Computed values

compound & space group & theory & formation energy [eV/atom] \\
\hline
Rh2PtIn3 & Immm & r2SCAN & -0.5 \\
ScS2 & C2/m & r2SCAN & -1.8 \\